crystal	case	functional	remark	shortest bond length Si-Co [Å]	longest bond length Si-Co [Å]	bond length Si-Si [Å]	bond length Si-O (to the adsorbate) [Å]
pristine CoSi2(111) terminated by a complete Si–Co–Si triple layer	surface Si atom (bonded to 3 Co and Si, and to O of the adsorbate; 0.6 Å above the adsorbate-free surface's top heavy atom) beside intact adsorbed RuO4, adsorbate coverage of 0.91 per nm²	r2SCAN+rVV10	partly dissociated, with a bond stretched by over 18%; may be in another magnetic state; at best metastable, as a reacted form is lower; a bond of the surface opens	2.31	2.38	2.52	1.61